Calculated properties

r²SCAN on r²SCAN+rVV10 geometries predicts that a free-standing (111) film of 3 cation layers cut from monoclinic (P21/c) ZrO2 (in-plane lattice relaxed, with areas as cut, bare) (remark: not checked against measurements) has a surface energy (mean of both faces) of 1.24 J/m2, an energy relative to the bulk monoclinic (P21/c) phase of 636.6 meV per cation and a magnitude of the difference between its faces' vacuum levels of 0.00 eV.